r²SCAN with half a core hole gives an O atom (of a hydroxyl; neighbours Ga at 1.90 Å (which has 4 O), Zn at 2.00 Å (5 O); H at 1.000 Å; 1.0 Å from the defect) at interstitial H (charge +1; as a hydroxyl; nearest metals Ga at 2.2 Å, Ga at 2.4 Å, Zn at 2.5 Å, In at 3.0 Å and In at 3.0 Å) in amorphous In-Ga-Zn oxide (In:Ga:Zn = 3:2:1) (1 eV broadening, energy scale calibrated to ZnO's measured peak) (remark: such values missed their lab check; a learned potential made the glass) an O K-edge absorption onset at a cross section of 0.25 Mb of 533.63 eV, a spectral centroid E<sub>c</sub> of the oxygen K-edge absorption in the range 528 to 548 eV of 540.40 eV, a 1st peak energy in O K-XANES (of 2 peaks) of 539.8 eV and an energy of the 2nd of 2 peaks in the O K-edge XANES of 546.3 eV.

r2SCAN meta-GGA predicts that an extra Cl atom in amorphous Ir45Ta55 (in one cell, at the highest saddle of the easiest endless path, with nearby atoms Ta 2.33, Ta 2.36, Ta 2.38, Ta 2.46, Ir 2.51 Å away, without zero-point energy) (remark: not checked against measurements; an unconverged hop may be higher; for H in metallic glasses such barriers are mostly above the measured ones; a learned potential made the glass) has a permeation activation energy (per atom, referenced to gas-phase Cl<sub>2</sub>) of 3.86 eV.